crystal & case & method & remark & log10 of the forward rate constant in s⁻¹ (200 °C) & log10 of the forward rate constant in s⁻¹ (300 °C) & log10 of the forward rate constant in s⁻¹ (400 °C) & log10 of the backward rate constant in s⁻¹ (300 °C, per site at unit coverages) \\
\hline
the reaction cyclo[CH2CH2CH2CHCH2CH2CHCH]* → cod* + H* on Ru(0001) & cod: 1,5-cyclooctadiene & harmonic transition-state theory on r2SCAN+rVV10//rev-vdW-DF2 & the same calculation in rev-vdW-DF2 missed its lab check on barriers & 8.7 & 9.5 & 10.1 & 4.9 \\